Simulation summary

r²SCAN with HSE06 band edges gives Nb incorporated on the B sublattice in cubic BN (remark: less sure for a partly filled d or f shell; an unsure finite-size correction; the host's gap may be too narrow) a (2+/+) CTL above the VBM of 2.09 eV and a (2+/+) CTL below the CBM of 3.70 eV.